Calculated properties

Compound  Symmetry  System  Method  Average nearest-neighbor outward relaxation at the defect site [Å]  Maximum host-atom displacement [Å]
cubic CsTiF3  Pm-3m  neutral V_Cs, 40-atom cell  PBEsol  0.008  0.047
ZrTe2  P-3m1  neutral Te vacancy, 27-atom cell  PBE+D3(BJ)  0.262  0.266
tetragonal Si4C3Ge  P-4m2  neutral V_Ge, 32-atom cell  PBEsol  -0.269  0.345
trigonal Ga2NP  P3m1  neutral P_N, under -4.5% of biaxial strain in the (0001) plane, 36-atom cell  PBE  0.274  0.363
tetragonal CuAlSiSe4  I-4  neutral V_Al, 35-atom cell  PBE  -0.397  0.566
trigonal ordered Ge0.25Si0.75C  P3m1  neutral V_C (site 4 of 4), 32-atom cell  PBE  0.002  0.119
monoclinic GeSi11  Cm  neutral V_Si (site 9 of 11), 36-atom cell  r²SCAN  -0.104  0.226
hexagonal NbW2SnS8  P-6m2  neutral V_S (site 1 of 4), 36-atom cell  rev-vdW-DF2  0.017  0.095
trigonal ordered InTe0.5Se0.25S0.25  P3m1  neutral Te_In (site 1 of 4), 32-atom cell  PBE+D3(BJ)  0.145  0.371
Sc3AlN4  C2/m  neutral Al-on-Sc antisite (site 2 of 2), 32-atom cell  PBE  -0.078  0.123
monoclinic MgSiO3  C2/m  neutral V_Mg, 30-atom cell  PBEsol  0.014  0.223
tetragonal ordered Mg0.5Zn0.5O  P-4m2  neutral V_Mg, 64-atom cell  PBE  0.235  0.237
TlSe-type TlInSe2  -  neutral V_Se, 32-atom cell  PBEsol  -0.235  0.279
laitakarite (Bi4Se3)  R-3m  neutral Bi vacancy (next to 6 Se), 28-atom cell  PBE+D3(BJ)  0.052  0.305
orthorhombic RbAuSe  Cmcm  neutral V_Rb, under +1.5% of biaxial strain in the (001) plane, 24-atom cell  PBEsol  -0.029  0.365
trigonal TiNb2AlC2  P3m1  neutral V_Nb (site 1 of 4), 48-atom cell  PBEsol  -0.025  0.090